First-principles data

tetragonal Cu₂LuO₄ (space group I4₁/a) | MGGAC | electronic DOS in a window of about ±0.4 eV centered on the Fermi energy: 0.227 states/eV per atom | spin polarization near the Fermi level: 98.69 % | maximum spin magnetic moment on a single atom: 0.369 μB